Computed values

With SevenNet-0 (machine-learned potential), we obtain for ilmenite-type ZnSiO$_3$ (R-3, rhombohedral) a Voigt–Reuss–Hill shear modulus of 52.77 GPa, a VRH-averaged elastic modulus E of 144.2 GPa, an elastic stiffness c11 of 388.4 GPa, an elastic stiffness c12 of 159.6 GPa, an elastic stiffness c13 of 81.53 GPa and an elastic stiffness c33 of 258.9 GPa.